Computed values

LAK on r2SCAN geometries run on melt-quenched amorphous InGaZnO4 (quench rate 3 K/ps), O atom (bonded to 1 In and 2 Ga; 3.94 Å from the defect) at interstitial H (charge -1; as a hydroxyl; nearest metals Ga at 2.4 Å, In at 2.5 Å, In at 2.8 Å, In at 3.2 Å and Zn at 3.3 Å) (remark: such values missed their lab check; a learned potential made the glass; it may ionize in a larger cell; metals trap two of the electrons, and in HSE06 such forms are almost never as stable as charge +1; includes a lasting rearrangement of the glass) finished: ¹⁷O C_Q = 1.81 MHz
ωB97M-V//r2SCAN+rVV10 run on amorphous Si3N4 with 4.3 NH2 and 4.3 NH per nm², reaction N-H* + Hf(NMe2)4 → N-Hf(NMe2)3* + HNMe2 (Hf(NMe2)4 = tetrakis(dimethylamido)hafnium) at a full inhibitor layer of HCOOH (bound by HCOOH + NH2* → CHO2* + NH3; 4.3 per nm²), less one molecule per cell,, 1.16 nm² cell (remark: not checked against measurements; its edge-sharing tetrahedra may be unusually reactive; one patch of a glass that a learned potential made; other bonds change too; the separated products may be too high; the slab has a lower form) finished: overall reaction energy, separated reactants to separated products = -1.98 eV
ωB97M-V//r2SCAN+rVV10 run on otherwise clean GaAs(110) surface, reaction PH3(g) + CH3* → PH2* + CH4(g) (exchange with a surface group; the molecule's H atom bonds to the surface group's C atom, and the rest of the molecule stays on the surface) at a surface Ga atom, H bonded to a neighbouring As, A = 1.35 nm² per cell (remark: not checked against measurements) finished: ΔE_ads before reaction (negative if bound) = -0.87 eV, reaction energy ΔE, separated reactants → separated products = -0.66 eV, energy of reaction from isolated reactants to adsorbed products, before any product desorbs = -0.93 eV, ΔE_des of the gaseous product = 0.27 eV
ωB97X-D3(BJ) run on transition state of the gas-phase ligand metathesis of Ir(CH2CHCH2)(CO)3 with Al(CH3)3 yielding Ir(CH3)(CO)3 and Al(CH2CHCH2)(CH3)2, on the singlet potential energy surface finished: interatomic distance R(Ir-C) of the cleaving bond = 2.23 angstrom, MBO of the breaking Ir–C bond = 0.70, interatomic distance R(Al-C) of the cleaving bond = 2.20 angstrom, MBO of the breaking Al–C bond = 0.54, d(Ir–C) of the forming bond = 2.25 angstrom, Mayer bond order (MBO) of the Ir–C bond being formed = 0.54
r2SCAN+rVV10//rev-vdW-DF2 run on SiH* → H* + Si* on F-precovered Mo(110) (10.7 F/nm²), slab cell with a surface area of 1.12 nm² (remark: the same calculation in rev-vdW-DF2 missed its lab check on clean surfaces' barriers; the layer rearranges into a higher form than its reference, and a lower one may exist; the layer has a lower arrangement that the search missed; the saddle is mainly another motion than the bond's breaking) finished: activation energy from the adsorbed reactant = 0.29 eV, reverse barrier referenced to the products adsorbed separately = 0.42 eV
r2SCAN+rVV10 run on rutile-structured TiO2, (101) film at +1% biaxial strain, space group P1, the ideal rutile cell's axes (remark: not checked against measurements; its symmetry isn't settled; undoped rutile TiO2 comes out much too soft) finished: average polar displacement of Ti along a = 0.000 angstrom, average polar displacement of Ti along b = 0.000 angstrom, average polar shift of Ti in the c direction = 0.000 angstrom, ionic polarization calculated from formal charges = 0.1 μC cm⁻²
HSE06-D3//r2SCAN+rVV10 run on WCl5 on am-Al2O3 with a surface OH concentration of 7.2×10¹⁴ cm⁻², molecular adsorption, coverage 0.90 nm⁻² (remark: not checked against measurements; one small patch, and a learned potential made the glass; the surface is metastable, as it has a lower form) finished: ΔE_ads (negative means binding) = -2.26 eV
r2SCAN+rVV10 run on a free-standing (111) film of 5 cation layers cut from polar orthorhombic (Pca21) Hf0.5Zr0.5O2, polar axis c, Hf and Zr in alternate planes, with 1 H2O taken up on each face and 1 × (H⁺ taken off on the positive face and H⁺ added on the negative face) per 45 Å² cell (remark: not checked against measurements) finished: polar displacement at the film centre normalised to bulk, projected on the bulk polarisation direction = 103 %, magnitude of the in-plane cation–anion polar displacement at the film center = 0.240 angstrom, surface-normal component of the polar displacement at mid-thickness (cations vs. anions, toward the positive face) = 0.177 angstrom
PBEsol ΔSCF on r2SCAN+rVV10 geometries run on clean Ru(0001), C atom (bonded to H and 2 C, and to Ru of the surface; one of 4 alike) of intact adsorbed MgCp2, surface concentration Γ = 0.99 nm⁻² (remark: not checked against measurements; partly dissociated, with a bond stretched by over 18%) finished: core-level C 1s binding-energy shift (relative to C bonded to H, 2 C and Mg in gaseous MgCp2, after adding the adsorbate-free surface's work function) = -0.76 eV
rev-vdW-DF2 run on CH3C* dissociation to CH2C* + H* over the hexagonal MoSi2(10-11) surface with Si termination (remark: this method missed its lab check) finished: activation energy from the adsorbed reactant = 0.42 eV
LAK on r2SCAN geometries run on amorphous 3:1:1 indium-gallium-zinc oxide, In atom (bonded to 5 O; 3.11 Å from the defect) at interstitial H (charge +1; as a hydroxyl; nearest metals Zn at 2.4 Å, In at 2.6 Å, Ga at 2.7 Å, In at 3.1 Å and In at 3.1 Å) (remark: such values missed their lab check, which had only other elements; a learned potential made the glass) finished: C_Q (e²qQ/h) of ¹¹⁵In = 279 MHz
r²SCAN run on a-In-Zn-O (cation ratio In:Zn = 1:3), In atom (bonded to 6 O; 2.28 Å from the defect) at an O vacancy holding one H (charge -1; as H on metal; the missing O was bonded to 2 In and 2 Zn; nearest metals Zn at 1.8 Å, In at 2.0 Å, In at 2.3 Å, Zn at 2.4 Å and Zn at 3.3 Å) (remark: such values missed their lab check, which had only other elements; a learned potential made the glass; it may ionize in a larger cell; metals trap two of the electrons, and in HSE06 such forms are almost never as stable as charge +1) finished: C_Q (e²qQ/h) of ¹¹⁵In = 211 MHz, electric field gradient asymmetry parameter = 0.81
HSE06-D3//r2SCAN+rVV10 run on monatomic F adsorbed on bare (100)-oriented silicon with p(2×2) dimer buckling, at an adsorbate coverage of 0.85 per square nanometre (remark: the same calculation in r2SCAN+rVV10 missed its lab check) finished: ΔE_ads (negative means binding) = -5.44 eV, adsorption energy relative to ½ F2 = -4.66 eV
HSE06 ΔSCF run on Al2SiO5 on (0001) GaN, mean line of the regular N atoms inside the GaN in a stack (remark: one small model of the interface) finished: binding energy Eb of nitrogen 1s electrons from the top of the GaN valence band, anchored to one experimental line = 395.26 eV
LDA on r2SCAN+rVV10 geometries run on tetragonal (P4mm) PbTiO3(001) sandwiched between RuO2-terminated SrRuO3(001) electrodes under short-circuit conditions, PbO-terminated film of 17 cation planes under -2% biaxial strain, cubic perovskite SrRuO3 electrodes coherently strained to the film, sharp interfaces, monodomain (remark: the same calculation in HSE06 missed its lab check; sensitive to spin; carriers spilled into the film in r2SCAN+rVV10, so barriers and fields reflect a pinned band edge, not the interface) finished: EC − EF at the interface that the polarisation points away from = 1.17 eV, n-type Schottky barrier with polarisation pointing towards the interface = -0.32 eV, p-type Schottky barrier with polarisation pointing away from the interface = 0.47 eV, EF − EV at the interface that the polarisation points towards = 1.96 eV
HSE run on β-Ga2O3, N_i, spin magnetic moments of 2 and 1 μB in charge states +1 and 0, respectively, metastable in charge state +1 (remark: such values missed their lab check) finished: reorganization energy in charge state +1, from the optimized geometry of charge state 0 = 1.34 eV, Huang–Rhys factor in charge state +1, starting from the geometry of charge state 0 = 34, effective vibrational quantum ħΩ at charge +1 along the generalized coordinate Q between charge states +1 and 0 = 34 meV, reorganization energy in charge state 0, from the optimized geometry of charge state +1 = 1.52 eV, Huang–Rhys factor in charge state 0, starting from the geometry of charge state +1 = 33, effective vibrational quantum ħΩ at charge 0 along the generalized coordinate Q between charge states +1 and 0 = 42 meV